{"compound": "α-cristobalite SiO2(101) with 4.9 single silanols per nm²", "system": "reaction Zn-O-H* + HfCl4 → Zn-O-HfCl3* + HCl (next cycle's ligand exchange; following O-H* + ZnMe2 → O-ZnMe* + CH4 and then O-ZnMe* + H2O → O-Zn(OH)* + CH4; the grafted Zn is bonded to one O and one OH of the surface), 1.63 nm² cell", "method": "r2SCAN+rVV10", "length of the new Hf-O bond in the product [Å]": 1.84}
{"compound": "monoclinic HfO2(-111) ALD starting surface with 2.3 terminal hydroxyls and 2.3 bridging hydroxyls (OH) per nm²", "system": "reaction O-H* + O-Hf(MeCp)2(OMe)* → (O)2Hf(MeCp)2* + MeOH (later ligand exchange; following O-H* + Hf(MeCp)2Me(OMe) → O-Hf(MeCp)2(OMe)* + CH4; the grafted Hf is bonded to one O of the surface), surface cell area 1.31 nm²", "method": "r2SCAN+rVV10", "remark": "other bonds change too", "length of the new Hf-O bond in the product [Å]": 2.07}